- monoclinic ZrO2 (P21/c), As on Zr's site, net spin 0 μB at charge +1 and 1 μB at charge 0: HISS (remark: one charge is never the lowest (negative U); one vibration describes it poorly; the carrier changes its orbital on the way; the host also self-traps holes; such barriers missed their lab check, and real ones can be far lower) ΔE_b for hole capture, q = 0 (classical, from potential energy curves along the configuration coordinate) 0.54 eV, Marcus activation energy for hole capture by the defect in charge state 0 0.12 eV
- Si(100)-(2×1):H with one H bonded to each Si of every dimer, band of the antisymmetric C-H stretch of CH3 bonded to O (mixed with the symmetric C-H stretch of CH3 bonded to C; 2 modes per cell) at the reacting site after the step Si-H* + Hf(MeCp)2Me(OMe) → Si-Hf(MeCp)2(OMe)* + CH4, in-plane cell area of 1.2 nm²: rev-vdW-DF2 (remark: the product may have lower forms) ⟨d⟩ of the stretching bonds 1.106 Å